First-principles data

r2SCAN+rVV10 predicts that a surface Si atom (bonded to 3 Co and 3 Si, and to F of the adsorbate; level with the adsorbate-free surface's top heavy atom) beside reacted SF6 (split into F3S (on Co) and 3 × F (on Si)) on CoSi<sub>2</sub>(111) without adsorbates, its outer trilayer consisting of one Co plane between two Si planes (adsorption density 0.91 nm⁻²) (remark: other products may be lower) has a Si-Co bond length (min) of 2.27 Å, a d<sub>max</sub>(Si–Co) of 2.40 Å, a r(Si-Si) of 2.54 Å and a Si–F bond length to the adsorbate of 1.62 Å.